DFT results

Within r2SCAN meta-GGA, MgHfSiO5 (space group Cc) (at 4 GPa) is found to have a softest optical mode frequency at q = 0 (negative if unstable) of 77.04 cm⁻¹, a mean electronic dielectric constant ε$_∞$ of 3.204 and a mean long-wavelength refractive index of 1.790.
Ca$_3$La$_2$ (space group R$\bar{3}$m) (at 6 GPa) was studied in DFT (PBEsol), where its softest optical mode frequency at q = 0 (negative if unstable) equals 29.65 cm⁻¹.
Within r2SCAN meta-GGA, Al4P3As (space group P-4m2) (-1.6% uniaxial strain along [100]) is found to have a softest optical mode frequency at q = 0 (negative if unstable) of 101.7 cm⁻¹, an orientation-averaged phonon thermal conductivity at 300 K of 54.91 W/(m·K), a lattice thermal conductivity κ$_⊥$ (normal to c) at 300 K of 62.11 W/(m·K), a κ$_L$,c(300 K) of 40.50 W/(m·K) and a κ$_l$,avg (300 K, no isotope scattering) of 54.91 W/(m·K).
Within PET-OMAD-S+D3(BJ) (machine-learned potential), Br$_2$Mg$_2$Se (space group P$\bar{3}$m1) is found to have a softest optical mode frequency at q = 0 (negative if unstable) of 67.20 cm⁻¹, an orientation-averaged phonon thermal conductivity at 300 K of 3.981 W/(m·K), a lattice thermal conductivity κ$_⊥$ (normal to c) at 300 K of 5.379 W/(m·K), a κ$_L$,c(300 K) of 1.183 W/(m·K) and a κ$_l$,avg (300 K, no isotope scattering) of 4.043 W/(m·K).
Within HSE06 hybrid DFT, Al$_2$CuTi$_3$ (space group P4/mmm) is found to have a softest optical mode frequency at q = 0 (negative if unstable) of 119.1 cm⁻¹.
Within DFT-LDA, trifluorophosphine (space group Ama2) (at 1.5 GPa) is found to have a softest optical mode frequency at q = 0 (negative if unstable) of 64.73 cm⁻¹.
Al$_2$Ga$_2$P$_3$Sb (space group P3m1) was studied in DFT (PBEsol), where its softest optical mode frequency at q = 0 (negative if unstable) equals 44.48 cm⁻¹, its orientation-averaged phonon thermal conductivity at 300 K equals 21.68 W/(m·K), its lattice thermal conductivity κ$_⊥$ (normal to c) at 300 K equals 27.20 W/(m·K), its κ$_L$,c(300 K) equals 10.65 W/(m·K) and its κ$_l$,avg (300 K, no isotope scattering) equals 22.04 W/(m·K).
Ga$_3$NiSc$_3$Si$_2$ (space group P$\bar{6}$2m) was studied in DFT (PBEsol), where its softest optical mode frequency at q = 0 (negative if unstable) equals 135.2 cm⁻¹, its ab-plane electron-phonon resistivity at 300 K equals 25.97 uOhm cm, its e-ph resistivity at 300 K (I ∥ c) equals 45.77 uOhm cm, its λ$_e$-ph equals 0.300 and its electronic mean free path ℓ at 300 K equals 7.281 nm.